Relaxed structures from a DFT study of Cu on Si's site at the 30° Shockley partial in Si (Fd-3m)

They can include metastable forms and reference structures, such as a clean host or a free molecule. Learned potentials proposed many of the starting structures, and made any amorphous part.

The defect in the dipole's cell (CuSi575, charge +1), relaxed in r2SCAN:
576
Lattice="20.5541 -18.8822 0.9265 19.5229 18.8822 -0.7957 0 0 15.3992" pbc="T T T"
Si 11.991 9.032 -0.317
Si 27.567 9.815 -0.263
Si 25.377 6.674 -0.163
Si 25.358 9.022 -0.18
Si 14.226 9.824 -0.214
Si 14.249 12.199 -0.204
Si 16.549 3.532 -0.079
Si 23.222 3.53 -0.056
Si 16.498 5.889 -0.15
Si 23.168 5.883 -0.116
Si 18.723 6.667 -0.119
Si 18.705 9.024 -0.14
Si 20.929 9.806 -0.134
Si 20.938 12.163 -0.111
Si 23.158 12.948 -0.134
Si 16.495 12.96 -0.131
Si 16.551 15.321 -0.065
Si 23.193 15.304 -0.072
Si 21.015 2.74 -0.036
Si 18.794 16.109 -0.034
Si 12.382 -0.413 0.143
Si 18.92 -0.398 0.089
Si 14.554 0.388 0.073
Si 21.129 0.387 0.073
Si 19.051 -2.752 0.186
Si 12.424 -2.782 0.268
Si 25.758 -2.745 0.274
Si 28.088 -6.659 0.413
Si 10.288 -6.04 0.436
Si 10.284 -3.73 0.436
Si 30.32 -5.839 0.513
Si 30.33 -3.445 0.466
Si 8.049 -6.733 0.554
Si 5.878 -2.776 0.668
Si 32.594 -2.708 0.811
Si 5.955 -0.395 0.844
Si 3.791 0.409 0.929
Si 39.512 -0.402 1.029
Si 37.304 0.403 1.064
Si 32.782 -0.357 1.221
Si 4.064 2.764 1.156
Si 6.332 3.529 1.241
Si 6.376 5.895 1.319
Si 33.104 3.609 1.429
Si 33.13 5.946 1.48
Si 8.625 6.647 1.52
Si 28.689 6.72 1.629
Si 28.685 9.058 1.639
Si 10.874 9.84 1.581
Si 9.188 -0.628 1.717
Si 10.95 2.693 1.682
Si 30.896 2.879 1.673
Si 13.135 5.88 1.683
Si 15.353 9.037 1.726
Si 13.173 3.516 1.766
Si 26.525 3.557 1.826
Si 19.84 5.881 1.816
Si 26.492 5.907 1.757
Si 15.364 6.672 1.756
Si 22.057 6.664 1.81
Si 22.035 9.017 1.79
Si 17.587 9.812 1.778
Si 24.251 9.8 1.755
Si 24.252 12.148 1.774
Si 17.604 12.173 1.798
Si 19.834 12.955 1.819
Si 17.678 2.744 1.87
Si 24.333 2.749 1.878
Si 19.895 3.526 1.879
Si 19.885 15.312 1.884
Si 22.111 16.107 1.873
Si 15.602 -0.401 2.047
Si 22.257 -0.401 2.005
Si 28.809 -0.38 2.004
Si 11.247 0.365 2.039
Si 17.809 0.391 2.013
Si 24.454 0.396 1.988
Si 17.952 -16.119 2.081
Si 20.182 -15.323 2.065
Si 20.234 -12.965 2.145
Si 20.178 -3.537 2.121
Si 15.728 -2.756 2.133
Si 22.396 -2.753 2.132
Si 15.819 -12.16 2.2
Si 22.466 -12.181 2.165
Si 15.821 -9.811 2.229
Si 22.483 -9.821 2.198
Si 18.037 -9.028 2.193
Si 24.716 -9.042 2.248
Si 18.015 -6.675 2.183
Si 24.706 -6.68 2.23
Si 13.572 -5.91 2.244
Si 20.232 -5.891 2.175
Si 13.529 -3.555 2.195
Si 26.9 -3.53 2.237
Si 11.387 -9.071 2.349
Si 26.937 -5.893 2.311
Si 9.17 -2.888 2.328
Si 29.122 -2.708 2.322
Si 30.873 0.615 2.267
Si 29.199 -9.851 2.406
Si 11.376 -6.731 2.371
Si 31.45 -6.658 2.467
Si 6.942 -5.962 2.499
Si 6.962 -3.622 2.543
Si 33.697 -5.901 2.647
Si 33.747 -3.536 2.715
Si 7.256 0.363 2.694
Si 36.012 -2.772 2.797
Si 2.706 -0.405 2.837
Si 0.511 0.401 2.876
Si 36.279 -0.416 3
Si 34.116 0.393 3.064
Si 7.476 2.704 3.149
Si 34.198 2.767 3.296
Si 32.025 6.718 3.424
Si 9.746 3.431 3.538
Si 9.751 5.824 3.479
Si 11.991 9.03 3.534
Si 29.788 3.719 3.564
Si 29.786 6.027 3.557
Si 11.986 6.649 3.58
Si 14.23 9.812 3.642
Si 27.579 9.811 3.593
Si 14.317 2.736 3.733
Si 27.649 2.773 3.739
Si 16.491 5.888 3.701
Si 23.177 5.885 3.736
Si 18.718 6.667 3.731
Si 25.385 6.68 3.69
Si 18.703 9.025 3.708
Si 25.364 9.029 3.672
Si 20.928 9.808 3.716
Si 14.255 12.18 3.657
Si 20.942 12.166 3.736
Si 16.496 12.954 3.727
Si 23.165 12.951 3.713
Si 21.021 2.743 3.817
Si 16.542 3.528 3.773
Si 23.226 3.532 3.8
Si 16.553 15.313 3.796
Si 23.213 15.309 3.772
Si 18.792 16.106 3.824
Si 18.956 -0.395 3.936
Si 25.523 -0.398 3.949
Si 21.158 0.39 3.928
Si 27.692 0.408 3.898
Si 21.271 -16.116 3.983
Si 16.881 -15.312 4.032
Si 23.515 -15.323 4.013
Si 19.059 -2.749 4.037
Si 12.23 -0.43 4.05
Si 14.444 0.386 3.955
Si 16.917 -12.957 4.106
Si 23.573 -12.964 4.092
Si 19.137 -12.172 4.08
Si 19.145 -9.815 4.114
Si 21.369 -9.033 4.12
Si 21.35 -6.677 4.109
Si 16.904 -5.892 4.109
Si 23.575 -5.898 4.14
Si 16.85 -3.54 4.058
Si 23.525 -3.542 4.079
Si 12.417 -2.777 4.125
Si 25.744 -2.746 4.124
Si 25.816 -12.189 4.161
Si 12.509 -9.833 4.246
Si 25.842 -9.821 4.186
Si 14.714 -9.03 4.164
Si 14.694 -6.681 4.158
Si 28.082 -9.041 4.303
Si 28.092 -6.662 4.259
Si 10.246 -5.919 4.294
Si 10.227 -3.557 4.3
Si 30.346 -3.454 4.299
Si 8.046 -6.725 4.409
Si 30.33 -5.842 4.355
Si 5.918 -2.797 4.511
Si 32.633 -2.736 4.635
Si 6.127 -0.433 4.629
Si 3.917 0.391 4.729
Si 30.939 0.61 4.725
Si 39.503 -0.408 4.927
Si 32.998 -0.404 4.967
Si 37.317 0.399 4.976
Si 4.08 2.754 4.995
Si 6.343 3.518 5.074
Si 33.135 3.616 5.244
Si 6.383 5.887 5.16
Si 33.143 5.952 5.32
Si 30.939 2.862 5.382
Si 8.629 6.645 5.365
Si 10.873 9.842 5.432
Si 10.921 2.679 5.547
Si 13.124 5.87 5.537
Si 28.696 6.723 5.519
Si 28.689 9.058 5.512
Si 13.156 3.501 5.62
Si 26.499 5.902 5.609
Si 15.357 6.663 5.611
Si 15.352 9.028 5.582
Si 22.034 9.018 5.639
Si 17.587 9.805 5.629
Si 24.249 9.8 5.606
Si 24.247 12.147 5.629
Si 17.61 12.164 5.649
Si 29.004 -0.352 5.735
Si 17.682 2.747 5.718
Si 24.346 2.745 5.73
Si 19.896 3.529 5.729
Si 26.542 3.55 5.662
Si 19.841 5.884 5.665
Si 22.058 6.666 5.658
Si 19.84 12.952 5.669
Si 19.895 15.309 5.731
Si 22.123 16.107 5.716
Si 17.832 0.394 5.841
Si 17.959 -16.115 5.938
Si 20.185 -15.316 5.924
Si 15.635 -0.4 5.856
Si 22.26 -0.4 5.882
Si 24.46 0.393 5.874
Si 20.237 -12.959 5.998
Si 15.828 -12.153 6.046
Si 22.466 -12.173 6.018
Si 22.487 -9.813 6.048
Si 18.04 -9.024 6.044
Si 18.016 -6.672 6.037
Si 20.233 -5.889 6.028
Si 13.536 -3.557 6.044
Si 20.179 -3.535 5.975
Si 15.733 -2.754 5.976
Si 22.395 -2.753 5.986
Si 11.09 0.346 5.989
Si 15.825 -9.805 6.079
Si 24.721 -9.033 6.099
Si 24.716 -6.67 6.078
Si 13.578 -5.909 6.087
Si 26.922 -3.511 6.077
Si 29.157 -2.688 6.148
Si 11.389 -9.069 6.177
Si 11.381 -6.733 6.174
Si 26.951 -5.879 6.154
Si 29.2 -9.854 6.254
Si 31.446 -6.657 6.319
Si 9.144 -2.878 6.306
Si 6.937 -5.966 6.36
Si 6.944 -3.627 6.425
Si 33.695 -5.907 6.501
Si 33.746 -3.544 6.566
Si 2.781 -0.406 6.644
Si 7.088 0.392 6.646
Si 36.004 -2.769 6.654
Si 0.59 0.4 6.698
Si 36.195 -0.405 6.885
Si 34.006 0.426 6.945
Si 9.139 -0.624 6.958
Si 7.446 2.722 7.019
Si 34.174 2.786 7.145
Si 9.743 5.831 7.333
Si 32.035 6.715 7.27
Si 9.73 3.441 7.394
Si 29.859 3.546 7.386
Si 29.838 5.903 7.394
Si 11.981 6.651 7.432
Si 11.989 9.033 7.384
Si 27.572 9.809 7.449
Si 25.381 6.673 7.535
Si 25.361 9.02 7.521
Si 14.229 9.813 7.495
Si 14.256 12.183 7.509
Si 14.329 2.736 7.58
Si 27.67 2.77 7.577
Si 16.548 3.534 7.622
Si 23.227 3.529 7.645
Si 16.496 5.891 7.552
Si 23.172 5.882 7.586
Si 18.722 6.669 7.582
Si 18.704 9.026 7.561
Si 20.927 9.808 7.567
Si 20.937 12.164 7.59
Si 23.157 12.949 7.567
Si 16.501 12.951 7.574
Si 16.563 15.309 7.639
Si 23.193 15.305 7.629
Si 27.895 0.43 7.693
Si 21.02 2.741 7.666
Si 18.804 16.106 7.67
Si 21.289 -16.115 7.829
Si 12.379 -0.413 7.844
Si 18.928 -0.396 7.798
Si 25.674 -0.391 7.772
Si 14.55 0.388 7.774
Si 21.138 0.388 7.789
Si 16.872 -15.314 7.884
Si 23.529 -15.323 7.856
Si 23.581 -12.964 7.937
Si 19.135 -12.171 7.932
Si 16.845 -3.536 7.91
Si 23.541 -3.532 7.926
Si 19.053 -2.749 7.889
Si 16.915 -12.957 7.956
Si 25.823 -12.193 8.006
Si 19.149 -9.814 7.964
Si 25.845 -9.823 8.033
Si 14.71 -9.033 8.015
Si 21.372 -9.03 7.971
Si 14.685 -6.683 8.01
Si 21.359 -6.672 7.957
Si 16.896 -5.89 7.961
Si 23.585 -5.89 7.987
Si 12.423 -2.782 7.969
Si 25.769 -2.744 7.968
Si 12.497 -9.821 8.095
Si 28.091 -6.659 8.107
Si 10.289 -6.04 8.137
Si 10.284 -3.73 8.137
Si 30.335 -3.439 8.149
Si 28.084 -9.04 8.151
Si 30.325 -5.832 8.206
Si 8.051 -6.737 8.262
Si 5.877 -2.775 8.368
Si 32.62 -2.741 8.483
Si 5.95 -0.394 8.544
Si 3.786 0.41 8.632
Si 39.566 -0.409 8.745
Si 37.38 0.398 8.782
Si 32.934 -0.41 8.858
Si 4.063 2.764 8.857
Si 6.332 3.53 8.941
Si 6.376 5.896 9.019
Si 33.134 3.611 9.117
Si 33.146 5.947 9.172
Si 8.625 6.649 9.22
Si 30.941 2.849 9.337
Si 28.712 6.681 9.333
Si 28.696 9.031 9.348
Si 10.872 9.847 9.282
Si 9.184 -0.627 9.415
Si 10.948 2.693 9.381
Si 13.133 5.881 9.383
Si 26.504 5.897 9.448
Si 15.354 9.034 9.434
Si 13.171 3.517 9.466
Si 26.545 3.549 9.498
Si 19.84 5.882 9.516
Si 15.363 6.671 9.46
Si 22.057 6.665 9.508
Si 22.035 9.017 9.489
Si 17.587 9.811 9.482
Si 24.251 9.799 9.454
Si 24.253 12.148 9.474
Si 17.605 12.171 9.505
Si 19.835 12.954 9.523
Si 17.678 2.744 9.569
Si 24.353 2.743 9.57
Si 19.896 3.527 9.578
Si 19.887 15.311 9.59
Si 22.112 16.107 9.577
Si 15.598 -0.401 9.747
Si 22.307 -0.397 9.708
Si 28.945 -0.354 9.708
Si 11.244 0.366 9.739
Si 17.804 0.391 9.713
Si 24.528 0.394 9.687
Si 17.965 -16.117 9.783
Si 20.19 -15.319 9.77
Si 20.24 -12.962 9.846
Si 20.186 -3.532 9.821
Si 15.726 -2.756 9.833
Si 22.407 -2.749 9.831
Si 15.83 -12.155 9.898
Si 22.47 -12.177 9.866
Si 15.827 -9.807 9.928
Si 22.488 -9.816 9.898
Si 18.042 -9.023 9.892
Si 24.721 -9.037 9.947
Si 18.021 -6.671 9.882
Si 24.714 -6.673 9.928
Si 13.571 -5.911 9.945
Si 20.239 -5.886 9.875
Si 13.528 -3.556 9.895
Si 26.919 -3.521 9.929
Si 31.07 0.581 9.858
Si 11.388 -9.075 10.05
Si 26.946 -5.886 10.005
Si 9.169 -2.887 10.028
Si 29.147 -2.7 10.02
Si 29.199 -9.848 10.106
Si 11.376 -6.734 10.072
Si 31.445 -6.649 10.169
Si 6.942 -5.96 10.2
Si 6.961 -3.62 10.244
Si 33.695 -5.899 10.353
Si 33.743 -3.529 10.412
Si 7.254 0.364 10.394
Si 36.018 -2.776 10.496
Si 2.716 -0.406 10.551
Si 0.525 0.399 10.598
Si 36.335 -0.429 10.706
Si 34.176 0.369 10.728
Si 7.476 2.706 10.849
Si 34.198 2.745 10.988
Si 32.029 6.696 11.12
Si 9.746 3.432 11.238
Si 9.751 5.826 11.179
Si 11.99 9.034 11.234
Si 29.817 3.622 11.271
Si 29.809 5.967 11.271
Si 11.985 6.651 11.28
Si 14.227 9.819 11.347
Si 27.581 9.803 11.287
Si 14.316 2.736 11.432
Si 27.639 2.783 11.429
Si 16.491 5.886 11.402
Si 23.179 5.883 11.43
Si 18.718 6.666 11.431
Si 25.39 6.673 11.381
Si 18.704 9.024 11.409
Si 25.365 9.023 11.368
Si 20.928 9.808 11.415
Si 14.249 12.191 11.363
Si 20.943 12.165 11.437
Si 16.493 12.957 11.431
Si 23.166 12.951 11.413
Si 21.026 2.742 11.511
Si 16.541 3.527 11.472
Si 23.234 3.529 11.488
Si 16.544 15.316 11.501
Si 23.214 15.308 11.474
Si 18.786 16.106 11.528
Si 18.96 -0.397 11.628
Si 21.167 0.389 11.613
Si 27.82 0.441 11.624
Si 21.276 -16.115 11.687
Si 16.878 -15.318 11.734
Si 23.518 -15.322 11.716
Si 19.059 -2.751 11.734
Si 12.226 -0.431 11.748
Si 25.613 -0.396 11.66
Si 14.44 0.385 11.653
Si 16.917 -12.962 11.806
Si 23.575 -12.962 11.793
Si 19.137 -12.173 11.782
Si 19.146 -9.815 11.814
Si 21.372 -9.03 11.82
Si 21.356 -6.672 11.808
Si 16.903 -5.897 11.808
Si 23.585 -5.891 11.838
Si 16.85 -3.542 11.757
Si 23.538 -3.532 11.777
Si 12.416 -2.778 11.825
Si 25.769 -2.744 11.823
Si 25.817 -12.187 11.862
Si 12.506 -9.845 11.947
Si 25.842 -9.819 11.886
Si 14.712 -9.04 11.864
Si 14.692 -6.687 11.858
Si 28.08 -9.04 12.005
Si 28.087 -6.659 11.959
Si 10.245 -5.921 11.993
Si 10.226 -3.558 11.999
Si 30.329 -3.451 12.007
Si 8.046 -6.73 12.107
Si 30.319 -5.841 12.063
Si 5.918 -2.795 12.211
Cu 30.701 0.579 12.236
Si 32.585 -2.698 12.303
Si 6.132 -0.432 12.333
Si 3.924 0.391 12.437
Si 32.819 -0.311 12.503
Si 39.494 -0.409 12.645
Si 37.302 0.399 12.696
Si 4.083 2.756 12.697
Si 6.346 3.519 12.775
Si 33.071 3.526 12.942
Si 6.385 5.888 12.861
Si 33.105 5.899 13.022
Si 8.63 6.647 13.065
Si 10.873 9.844 13.133
Si 10.922 2.679 13.246
Si 30.857 2.746 13.168
Si 13.125 5.87 13.235
Si 28.697 6.703 13.21
Si 28.688 9.047 13.204
Si 13.157 3.501 13.319
Si 26.492 5.902 13.308
Si 15.358 6.663 13.31
Si 15.353 9.028 13.28
Si 22.035 9.016 13.337
Si 17.587 9.806 13.329
Si 24.25 9.797 13.302
Si 24.248 12.145 13.327
Si 17.609 12.166 13.35
Si 17.682 2.745 13.414
Si 24.34 2.748 13.426
Si 19.898 3.527 13.423
Si 26.536 3.551 13.363
Si 19.842 5.882 13.362
Si 22.059 6.663 13.353
Si 19.839 12.952 13.369
Si 19.893 15.31 13.432
Si 22.122 16.107 13.416
Si 17.831 0.392 13.532
Si 24.464 0.394 13.549
Si 17.955 -16.115 13.64
Si 20.183 -15.316 13.626
Si 15.633 -0.402 13.551
Si 22.259 -0.403 13.563
Si 29.021 -0.26 13.598
Si 20.237 -12.958 13.699
Si 15.804 -12.191 13.746
Si 22.468 -12.17 13.718
Si 22.491 -9.808 13.749
Si 18.029 -9.041 13.743
Si 18.008 -6.683 13.735
Si 20.229 -5.897 13.726
Si 13.534 -3.559 13.742
Si 20.176 -3.539 13.672
Si 15.732 -2.757 13.674
Si 22.396 -2.756 13.681
Si 11.092 0.346 13.689
Si 15.808 -9.83 13.779
Si 24.727 -9.025 13.799
Si 24.723 -6.656 13.78
Si 13.576 -5.914 13.786
Si 26.938 -3.479 13.785
Si 11.387 -9.078 13.875
Si 11.379 -6.737 13.873
Si 26.964 -5.862 13.859
Si 29.192 -2.646 13.875
Si 29.2 -9.851 13.954
Si 31.44 -6.653 14.021
Si 9.144 -2.878 14.004
Si 6.936 -5.964 14.054
Si 6.944 -3.625 14.122
Si 33.676 -5.869 14.191
Si 33.712 -3.482 14.264
Si 2.778 -0.406 14.348
Si 7.093 0.392 14.347
Si 35.98 -2.754 14.35
Si 0.585 0.399 14.406
Si 36.065 -0.383 14.555
Si 33.808 0.44 14.616
Si 9.143 -0.624 14.66
Si 7.449 2.723 14.72
Si 34.142 2.778 14.861
Si 9.745 5.831 15.032
Si 32.021 6.698 14.971
Si 9.732 3.441 15.093
Si 29.819 3.548 15.12
Si 29.814 5.915 15.104
Si 11.983 6.65 15.131
Si 14.33 2.736 15.278
Si 27.627 2.782 15.302
Si 27.779 0.431 15.438
Si 21.288 -16.115 15.529
Si 25.583 -0.397 15.483
Si 16.851 -15.324 15.582
Si 23.529 -15.323 15.555
Si 23.58 -12.963 15.637
Si 19.127 -12.177 15.631
Si 16.841 -3.54 15.608
Si 23.53 -3.537 15.625
Si 16.903 -12.967 15.658
Si 25.823 -12.193 15.705
Si 19.142 -9.82 15.664
Si 25.844 -9.823 15.733
Si 14.705 -9.042 15.714
Si 21.368 -9.034 15.67
Si 14.681 -6.689 15.709
Si 21.352 -6.676 15.657
Si 16.893 -5.896 15.659
Si 23.58 -5.895 15.688
Si 12.491 -9.83 15.794
Si 28.082 -9.042 15.852
